{"compound": "Mo7Ge", "space_group": "Pm-3", "method": "PBEsol", "lowest ω_opt(Γ) (< 0 if imaginary) [cm-1]": 115.8, "electron-phonon coupling constant λ": 0.932, "electron mean free path at room temperature [nm]": 2.240}
{"compound": "SrAu4Ag", "space_group": "F-43m", "method": "PET-MAD-S 1.6 (machine-learned potential)", "lowest ω_opt(Γ) (< 0 if imaginary) [cm-1]": 52.31}
{"compound": "Y2O2BrI", "space_group": "P4mm", "system": "+6.75% [110]/[001] shear strain", "method": "rVV10", "lowest ω_opt(Γ) (< 0 if imaginary) [cm-1]": 59.85}
{"compound": "Ge3Si2C", "space_group": "P3m1", "method": "r2SCAN", "lowest ω_opt(Γ) (< 0 if imaginary) [cm-1]": 76.69}
{"compound": "Hg2SnGeP4", "space_group": "I-4", "method": "PBEsol", "lowest ω_opt(Γ) (< 0 if imaginary) [cm-1]": 37.78}
{"compound": "Li3SbSe3S", "space_group": "Cm", "method": "HSE06", "lowest ω_opt(Γ) (< 0 if imaginary) [cm-1]": 66.87}
{"compound": "Re2S3Te", "space_group": "Pm", "method": "rVV10", "lowest ω_opt(Γ) (< 0 if imaginary) [cm-1]": 106.4}
{"compound": "KGaO2", "space_group": "I-42d", "method": "PET-OMAD-S (machine-learned potential)", "lowest ω_opt(Γ) (< 0 if imaginary) [cm-1]": 92.20}
{"compound": "SiCl3Br", "space_group": "Pmn21", "method": "r2SCAN+D3(BJ)", "lowest ω_opt(Γ) (< 0 if imaginary) [cm-1]": 30.00}
{"compound": "Pd3Se2", "space_group": "R32", "method": "HSE06", "lowest ω_opt(Γ) (< 0 if imaginary) [cm-1]": 114.4}
{"compound": "Be2Zn3Se3Te2", "space_group": "R3m", "method": "r2SCAN", "lowest ω_opt(Γ) (< 0 if imaginary) [cm-1]": 38.44}
{"compound": "HgZnSe2", "space_group": "Pmc21", "method": "PBEsol", "lowest ω_opt(Γ) (< 0 if imaginary) [cm-1]": 22.90, "direction-averaged lattice contribution to the thermal conductivity at room temperature [W/mK]": 1.769, "average lattice thermal conductivity of the isotopically pure crystal at room temperature [W/mK]": 1.781}
{"compound": "Fr2ZnF5", "space_group": "P4/mmm", "system": "-2% strain applied along the [110] axis", "method": "PBEsol", "lowest ω_opt(Γ) (< 0 if imaginary) [cm-1]": 41.97}
{"compound": "TiZr2S2Se4", "space_group": "C2/m", "system": "under biaxial strain of +1.5% in the (010) plane", "method": "GFN1-xTB (tight binding)", "remark": "doubtful: it relaxed to a cell whose proportions differ from the given one's by over 8%", "lowest ω_opt(Γ) (< 0 if imaginary) [cm-1]": 45.96}
{"compound": "Zr4LiCu", "space_group": "Cmmm", "method": "r2SCAN", "lowest ω_opt(Γ) (< 0 if imaginary) [cm-1]": 103.3}
{"compound": "In5GaP6", "space_group": "C222", "method": "r2SCAN", "lowest ω_opt(Γ) (< 0 if imaginary) [cm-1]": 66.97, "direction-averaged lattice contribution to the thermal conductivity at room temperature [W/mK]": 40.21, "average lattice thermal conductivity of the isotopically pure crystal at room temperature [W/mK]": 40.74}